Crystal	Symmetry	Case	Theory	Remark	Result
BHOC(CH₃)(CHC(CH₃)(O))(ads) → BOC(CH₃)(CHC(CH₃)(O))(ads) + H(ads) on Rh(111)	-	-	r2SCAN+rVV10//rev-vdW-DF2	the same calculation in rev-vdW-DF2 missed its lab check; the slab's lower magnetic state isn't used	activation barrier relative to the adsorbed reactant 0.01 eV
nonpolar orthorhombic Pbcn polymorph of HfO₂ at cation fractions of 6.25% Ca and 6.25% Mo	-	stress-free, one quasi-random Hf28Ca2Mo2O64 cell	r²SCAN	not checked against measurements	energy relative to the polar orthorhombic Pca2_1 phase 6.7 meV per formula unit
Laves phase Cu₃Mg₂Si	-	r2SCAN structure	PBEsol	-	v_F (Fermi-surface average) 8.47 ×10⁵ m/s
HfO₂:Sn (3.12 cat%) in the monoclinic P21/c phase	-	stress-free, one quasi-random Hf31SnO64 cell	r²SCAN	-	mean static dielectric constant at fixed strain 17.6; smallest principal component of the clamped static dielectric tensor 14.5; intermediate principal value of the clamped static dielectric tensor 18.2; greatest principal value of the static relative permittivity tensor at zero strain change 20.1
NiAl₃	Pnma	Al_Ni–Ni_i defect pair, lowest such form found	PBEsol + dilute-defect thermodynamics with r2SCAN vibrations	not checked against measurements	log10 c_eq (per lattice site) at 400 °C, stoichiometric composition -14.0; log10 c_eq (per lattice site) at 400 °C, Al-rich by 0.2 at.% -12.4; log10 c_eq (per lattice site) at 400 °C, Ni-rich by 0.2 at.% -15.1
Se-site CH substitutional in a freestanding trigonal-prismatic (2H) MoSe₂ monolayer	-	-	HSE06	a lower bound, as the guest's own compounds aren't counted; not checked against measurements	formation energy of the defect in its neutral state, Mo-rich, with C from graphite and H from H₂ gas 1.43 eV; formation energy of the defect in its neutral state, Se-rich, with C from graphite and H from H₂ gas 2.58 eV
amorphous phase of In-Ga-Zn-O with 2:1:2 cation stoichiometry	-	O atom (bonded to 1 In, 1 Ga and 2 Zn; 3.79 Å from the defect) at interstitial H (charge -1; as a hydroxyl; nearest metals Zn at 2.4 Å, Ga at 2.5 Å, Ga at 2.6 Å, In at 2.8 Å and Ga at 2.8 Å)	r²SCAN	not checked against measurements; a learned potential made the glass; the structure isn't a minimum in HSE06; it may ionize in a larger cell; metals trap two of the electrons, and in HSE06 such forms are almost never as stable as charge +1; includes a lasting rearrangement of the glass; without the cell's charged background, about 0.2 eV higher per unit of positive charge; with the core hole its sign may differ	O 1s binding energy shift without final-state effects, relative to the O average in the defect-free film 0.17 eV; initial-state O 1s core-level binding energy shift relative to the same atom in the defect-free structure 0.14 eV
dissociative ionization of gas-phase SeOF₄ by electron impact to give SeOF₃⁺ + F + 2e⁻	-	-	ωB97M-V//ωB97X-D3(BJ)	not checked against measurements	thermochemical threshold at 0 K 13.32 eV
gas-phase abstraction from SiH₃Cl by atomic hydrogen to form SiH₃ and HCl	-	-	PBE0-D3(BJ)//ωB97X-D3(BJ)	the same calculation in ωB97M-V missed its lab check on activation energies; a lower saddle may exist	enthalpic barrier at 298 K from infinitely separated reactants along the doublet reaction path 60.7 kJ/mol
molybdenum disilicide (MoSi₂)	I4/mmm	Cu at the Mo position (Cu_Mo)	RPBE on r2SCAN geometries	not checked against measurements; may not be converged with the cell's size	solution energy of Cu relative to bulk Cu and bulk Mo 3.09 eV
bare W(110)	-	MoCl5 adsorbed on a full inhibitor layer of N,N-dimethylaniline (bound by PhNMe2 → C8H10N* + ½ H2; 2.0 per nm²), 1.48 nm² cell	rev-vdW-DF2//r2SCAN+rVV10	not checked against measurements; the adsorbed precursor is ionized, so this holds only at about one per cell	molecular ΔE_ads (negative for binding) -2.22 eV
tetragonal P42/nmc Hf₀.₅Zr₀.₅O₂ with Si substituting 6.25% of the cations	-	clamped to the polar phase's (001) plane at -3% biaxial strain, in its own lowest orientation, one quasi-random Hf15Zr15Si2O64 cell	r2SCAN+rVV10	the tetragonal cell is distorted, and is tetragonal only on average	density 8.095 g cm⁻³; effective polar phonon frequency 279 cm⁻¹
individual Ag atom on a free-standing 1H-MoSe₂ monolayer in which O occupies one Se site of the upper Se plane	-	where it lands from above, in a periodic sheet of 81 atoms	HSE06+rVV10 on r2SCAN+rVV10 geometries	-	absolute HOMO level on the vacuum scale, atom side -4.47 eV; energy of the lowest unoccupied state referenced to the atom-side vacuum level -3.88 eV
Ba-doped polar orthorhombic HfO₂ (Pca2₁) with Ba on 3.12% of cation sites and charge-compensating vacancies on 1.56% of O sites	-	(111) film at +3% biaxial strain, one quasi-random Hf31BaO63 cell, uniform polarization reversal with the polar and spacer layers swapping roles	r²SCAN	the same calculation in r2SCAN+rVV10 missed its lab check; real films switch at far lower fields	intrinsic coercive field for forward switching, from the steepest slope of the energy path 9.3 MV/cm; intrinsic coercive field from the maximum slope of the switching path, backward 6.2 MV/cm
Si(100)-(2×1), with one H on each dimer atom	-	C atom (in C4F5; bonded to 2 F and C; 3.4 Å above the adsorbate-free surface's top heavy atom) of reacted hexafluorobutadiene (split into C4F5 (on Si) and F (on Si)), coverage 0.85 per nm²	r2SCAN+rVV10	other products may be lower	C–F bond length 1.31 Å; C-C bond distance 1.33 Å
4H-silicon carbide	P6₃mc	vacancy–O defect pair (V_Si–O_C), 4H polytype, charge -1, spin 1/2, on the hexagonal site of C and the quasi-cubic site of Si, about C1 symmetry, nucleus: C with 3 Si at 1.83 to 1.84 Å, with the most spin	r2SCAN on HSE06 geometries	-	local spin population from Voronoi analysis 0.654 electrons
the reaction Ir(EtCp)(chd)* + O* → Ir(EtCp)* + cyclo[CH(O)CHCH2CH2CHCH]* on Ir(211)	-	chd: 1,3-cyclohexadiene	harmonic transition-state theory on RPBE//rev-vdW-DF2	the path may rise further; the barrier may be too low, as DFT didn't follow the whole path; a much lower path may exist; only an estimate, as no saddle converged	log10 of the forward rate constant in site⁻¹ s⁻¹ at 200 °C and unit coverages -16.7; log10 of the forward rate constant in site⁻¹ s⁻¹ at 300 °C and unit coverages -11.3; log10 of the forward rate constant in site⁻¹ s⁻¹ at 400 °C and unit coverages -7.5; log10 of the backward rate constant in site⁻¹ s⁻¹ at 300 °C and unit coverages -11.7
amorphous phase of In-Ga-Zn-O with 1:1:2 cation stoichiometry	-	In atom (bonded to 6 O; 2.71 Å from the defect) at interstitial H (charge +1; as a hydroxyl; nearest metals Zn at 2.2 Å, Zn at 2.5 Å, Zn at 2.5 Å, In at 2.7 Å and Zn at 3.1 Å)	r²SCAN	such values missed their lab check, which had only other elements; a learned potential made the glass	¹¹⁵In quadrupole coupling C_Q (eQV_zz/h) -305 MHz; electric field gradient asymmetry parameter 0.36
gas-phase reaction CF2Cl2 → CFCl2 + F	-	-	ωB97M-V//PBE0-D3(BJ)	-	reaction enthalpy for bond cleavage at 298 K 481.3 kJ/mol; reaction Gibbs energy, Δ_rG, at T = 298 K and p = 1 bar 435 kJ/mol; reaction Gibbs energy, Δ_rG, at T = 500 K and p = 1 bar 403 kJ/mol; reaction Gibbs energy, Δ_rG, at T = 700 K and p = 1 bar 371 kJ/mol
a-Al₂O₃ slab with 7.2 surface OH per nm²	-	reaction [C5HF6O2]* + Mo(CO)6 → [C5HF6O2]Mo(CO)5* + CO at a full inhibitor layer of hexafluoroacetylacetone (enol) (bound by Hhfac + OH* → C5HO2F6* + H2O; 2.7 per nm²), 1.11 nm² cell	r2SCAN+rVV10	not checked against measurements; from a constrained structure, not a true saddle; one patch of a glass that a learned potential made; the slab has a lower form	energy of the transition state with respect to the separated reactants 1.39 eV; reaction barrier from the adsorbed state 1.94 eV
O vacancy in the near-interface region of a SiO₂/Si₃N₄ heterostructure	-	0.2 Å into the amorphous Si3N4 from interface 1, at a site bonded to 2 Si	TASK	one site in one model; the defect moves or rebonds away from this site; not converged with the cell's size; the same calculation in HSE06 missed its lab check	effective Hubbard correlation energy U of the defect at charge +1 -0.97 eV
amorphous In-Ga-Zn oxide (In:Ga:Zn = 1:2:1)	-	O atom (bonded to 3 Ga; 2.66 Å from the defect) at an O vacancy (charge 0; the missing O was bonded to 3 Ga; nearest metals Ga at 1.5 Å, Ga at 1.7 Å, Ga at 2.6 Å, Ga at 3.4 Å and Zn at 3.4 Å)	r²SCAN	not checked against measurements; a learned potential made the glass; with the core hole its sign may differ	O 1s binding energy shift without final-state effects, relative to the O average in the defect-free film 0.17 eV; initial-state O 1s core-level binding energy shift relative to the same atom in the defect-free structure -0.09 eV
CO adsorbed on Mo/N-terminated β-Mo2N(001)	-	-	optB88-vdW//rev-vdW-DF2	the same calculation in rev-vdW-DF2 missed its lab check	adsorption energy, with more negative values meaning stronger binding -1.93 eV; formation energy referenced to gas-phase CH₄, H₂O and H₂ 0.70 eV
(0001)-cut slab of B4 (wurtzite, P63mc) AlN with 3 cationic layers and vacuum on both sides	-	2×2 cell, with 3 × (F⁻ added on the positive face and H⁺ added on the negative face) per 33 Å² cell	LDA on r2SCAN+rVV10 geometries	not checked against measurements; rough, as the bare film leaves this phase	E(products) − E(reactants) per pair of charges put on the faces when the bare slab takes up HF -2.748 eV
amorphous In-Ga oxide (In:Ga = 1:2)	-	O vacancy holding two H (charge +1; as two H on metals; the missing O was bonded to 1 In and 2 Ga; nearest metals Ga at 1.8 Å, In at 2.4 Å, In at 3.1 Å, Ga at 3.3 Å and Ga at 3.4 Å)	LAK on r2SCAN geometries	not checked against measurements; a learned potential made the glass; this form is never the stable one in HSE06	standard deviation of the full EPR spectrum due to In, Ga and H hyperfine splittings 21.4 mT; square root of the second central moment of the full EPR spectrum due to In, Ga and H hyperfine interactions without the nucleus contributing most 15.8 mT; normalized participation ratio of the spin density (~180-atom cell) 0.016
wurtzite gallium nitride	P6₃mc	H–P defect pair (Hᵢ–P_N), charge 0, spin 1/2, about Cs symmetry, nucleus: N with 4 Ga at 1.94 to 1.96 Å, 4.93 Å from the atom with the most spin	HSE06	this charge is never the stable one	isotropic hyperfine parameter A_iso of ¹⁴N 14.2 MHz; ¹⁴N anisotropic hyperfine constant b (A∥ = a + 2b) 1.88 MHz; e²Qq/h (¹⁴N) 0.37 MHz; asymmetry parameter η 0.57; local spin population from Voronoi analysis 0.039 electrons; net s-electron spin within the atom's projector augmented-wave sphere 0.005 electrons
adsorbate-free GaN(10-10)	-	reaction Sc (adatom) + Ga (top layer) → Sc (top layer) + Ga (adatom) (an adatom's exchange into the top layer), 1.32 nm² cell	transition-state theory on rev-vdW-DF2//r2SCAN+rVV10	not checked against measurements	log10(k/s⁻¹) at 700 °C 10.7; log10(k/s⁻¹) at 900 °C 11.1; log10(k/s⁻¹) at 1100 °C 11.3
free pair of neutral strontium and antimony atoms	-	lowest electronic state found, positive if the Sb end is positive	scalar-relativistic r2SCAN	-	dipole at 2.2 Å internuclear separation -6.80 D; dipole at 2.4 Å internuclear separation -8.61 D; dipole at 2.6 Å internuclear separation -7.27 D; dipole at 2.8 Å internuclear separation -7.80 D
second transition state in the aqueous cleavage of the Si-O bond of Si(OH)3-OSiH3 (a cluster model of SiO2) by water (helped by ethylenediamine)	-	3 further explicit waters, etchant at 1 mol/L, associative path; at this point: Si-O breaks	ωB97M-V/SMD//B3LYP-D4	-	bond order (Wiberg) of the Si–O linkage to the departing fragment 0.26; IAO atomic charge at the Si centre 1.87 e; IAO charge q(O) of the leaving atom -1.03 e
Al(iPr-amd)(CH3)2 adsorbed on Al/Ni-terminated NiAl(110)	-	iPr-amd: N,N'-diisopropylacetamidinate	RPBE//rev-vdW-DF2	the same calculation in rev-vdW-DF2 missed its lab check	adsorption energy, with more negative values meaning stronger binding 0.44 eV; formation energy relative to Al(s), CH₄(g), NH₃(g) and H₂(g) 9.04 eV
a-SiO₂ slab with 4.1 surface OH per nm²	-	reaction O-[C5H13O2Si]* + RuCp2 → O-Ru(C5H5)* + [C5H13O2Si]C5H5 (RuCp2 = bis(cyclopentadienyl)ruthenium) at a full inhibitor layer of trimethoxy(propyl)silane (bound by Si(nPr)(OMe)3 + H* → SiC5H13O2* + CH4O; 2.8 per nm²), less one molecule per cell,, 1.45 nm² cell	optB88-vdW//r2SCAN+rVV10	not checked against measurements; one patch of a glass that a learned potential made; the slab has a lower form	reaction energy with the products still adsorbed, referenced to the separated reactants 2.52 eV
isolated slab with 6 metal-atom layers built from bulk ferroelectric Pca21 HfO₂ in the (001) orientation	-	polar axis c, with 1 H2O taken up on each face and 1 × (H⁺ taken off on the positive face and H⁺ added on the negative face) per 26 Å² cell	LDA on r2SCAN+rVV10 geometries	not checked against measurements	specific surface energy (mean of both faces, relative to the crystal and free H2O at 0 K) 0.66 J m-2; formation energy relative to monoclinic P21/c bulk and gas-phase H₂O at 0 K 229.3 meV per cation; parent bulk phase energy with the monoclinic (P21/c) bulk set to zero 48.6 meV per cation